DFT results

| Formula | System | Functional | Remark | Stable charge with the Fermi level at the VBM of β-Ga2O3 [e] | Stable charge with the Fermi level at the CBM of β-Ga2O3 [e] |
|---|---|---|---|---|---|
| missing O atom near the interface of noncrystalline SiO2 with the β-Ga2O3(-201) surface | 1.0 Å from interface 1 on the β-Ga2O3 side, 3-fold Ga-coordinated site | HISS | one site in one model; shallow levels aren't counted | 2 | 0.00 |
| Ti on Ga's site with added H near the interface of amorphous Al2O3 on β-Ga2O3(-201) | 2.3 Å into the β-Ga2O3 from interface 1 | DFT (r2SCAN) | one site in one model; shallow levels aren't counted; its depth differs with its charge | 2 | 1 |